RPBE on r²SCAN geometries run on Si(100)-(2×1), with one Br on each dimer atom, one impact of a neutral 25 eV Xe atom, incident along the normal, aimed at a point 0.1 Å from the highest Si atom, on a line that passes 0.77 Å from Br 2.1 Å above the top and 0.10 Å from Si at the top, slab at 0 K, at the moment of the greatest force on the projectile (remark: not checked against measurements; one trajectory, not a mean) finished: potential energy (relative to the slab at rest and the projectile far away) = 10.04 eV
RPBE on r²SCAN geometries run on bare TiN(100), one impact of a neutral 25 eV F atom, incident along the normal, on a line that passes 1.08 Å from N at the top and 1.12 Å from Ti 0.2 Å below the top, slab at 0 K, at the moment of the greatest force on the projectile (remark: not checked against measurements; one trajectory, not a mean) finished: potential energy (relative to the slab at rest and the projectile far away) = 11.72 eV